Calculated properties

Compound & Symmetry & Theory & Remark & Lowest zone-center optical phonon frequency (negative if imaginary) [cm-1] \\
\hline
BaCu₄P₂ & #12 & PET-OMat-S (machine-learned potential) & - & 67.10 \\
Co₂NiPd₂ & #160 & EAM (force field) & - & 63.13 \\
Ni₄Ta₃ & #139 & DFT-PBEsol & - & 78.34 \\
CdHgSSe & P3m1 & Stillinger-Weber (force field) & - & 67.85 \\
Sc₆SiSn₂ & #189 & PET-OMAD-S (machine-learned potential) & - & 93.83 \\
Ni5Zn2As & I4/mmm & DFT-PBEsol & - & 126.5 \\
Bi₂ClS₄Sc & #12 & PET-OMat-S (machine-learned potential) & - & 39.98 \\
Ga₃RhSc₄ & #123 & DFT-PBEsol & - & 80.02 \\
GeIrLaN & #129 & DFT-PBEsol & - & 77.41 \\
Mn2Fe & C2/m & DFT-PBEsol & - & 166.8 \\
GeMn₂Se₄ & #121 & SevenNet-0 (machine-learned potential) & not the ground state & 58.41 \\
LaMg₂Pt & #63 & PET-OMAD-S (machine-learned potential) & - & 69.58 \\
Hf5Zn & P4/mmm & MACE-MPA-0 (machine-learned potential) & - & 55.36 \\
Mg2RuGa & P63/mmc & DFT-PBEsol & - & 83.92 \\
TaMoS4 & Pmma & rVV10 & - & 22.04 \\
MoPt2SiGe2 & Pmc21 & DFT-PBEsol & - & 71.01 \\